Simulation summary

[DFT-r2SCAN] GdCo3ZnB (gadolinium cobalt zinc boride) (space group P6/mmm): bulk modulus K = 140 GPa
[PBEsol, for the best-conducting or the mean polarisation] intermetallic Zr5Sn3 (space group P63/mcm), wavelength: 1550, thickness: 10 (remark: above a zero of ε1 at 0.96 eV that is too damped to count): lowest plasmon resonance energy (max-conductivity or avg. polarization) = 15.68 eV
[DFT-r2SCAN] YSiH (space group Cmcm): ΔE_f = -0.78 eV/atom
[r²SCANh] CaSn(BO3)2 (space group R-3): theoretical minimum direct energy gap = 6.14 eV, theoretical band-gap energy (incl. SOC) = 5.76 eV, ρ = 4.20 g/cm³, formation energy ΔE_cp relative to the most competing phases = -16 meV per atom; vs experimental value: density 4.2 g/cm³ (nordenskiöldine, dolomite type, natural mineral)
[AMSET without the carriers' screening of phonons (r²SCAN's bands fitted to HSE06's, with spin-orbit coupling)] Li2HgSiTe4 (space group I-42m): Seebeck coefficient calculated with AMSET at 900 K and an electron concentration of 10¹⁹ cm⁻³ = -328 uV/K, 1/τ_POP (electrons, pure crystal, 900 K) = 187.4 per ps, fraction of electron scattering due to polar phonons in the pure crystal at 900 K = 89 %
[r²SCAN, static, by perturbation theory] Ag2In2GeS6 (space group Cc): maximum static SHG coefficient for parallel polarizations = 10.01 pm/V, static powder d_eff = 7.87 pm/V
[DFT-r2SCAN] intermetallic BaMg11Au (space group C2/m), (041)-oriented surface: workfunction = 3.54 eV
[DFT-HSE06] Ag2HgSnTe4 (space group I-42m) (remark: without spin-orbit coupling): theoretical band-gap energy = 0.26 eV